formula & case & functional & remark & segregation energy from a substitutional site in bulk CoSi2 (negative if bound) (most stable site) [eV] \\
\hline
Cu substituting for Co at the coincidence interface of Si-terminated CoSi2(111) with N-terminated wurtzite AlN(000-1) & Γ = 1/1.10 atoms/nm², 9:13 interface supercell, twisted by 13.9°, AlN lattice strained 0.7% and 0.7% & RPBE & not checked against measurements; an idealized interface, with no sites tried inside the AlN & -0.75 \\
Ti substituting for Si at the Σ9 (221)[1-10] symmetric tilt grain boundary in fluorite CoSi2 & areal solute density 1/1.27 nm⁻² & PBEsol & not checked against measurements; the solute relaxes over 1 Å off that site & -1.39 \\